N6ReZr3 in Cmc2_1, orthorhombic
functional: DFT (r2SCAN)
shear modulus: 80 GPa
Young's modulus: 209 GPa